CdZn4Se4Te(100) slab (Imm2, no. 44), 8.2 Å thin film by HSEsol → calculated smallest direct gap 2.365 eV
RhCo3Pt, (11-20) film, thickness ≈ 8 Å, Cu substituted for the outermost Rh by GGA-PBEsol → nearest-neighbor distance averaged over all atoms 2.397 Å, thickness between the outermost atoms 6.729 Å, d_NN between a substituted site and the rest of the film 2.537 Å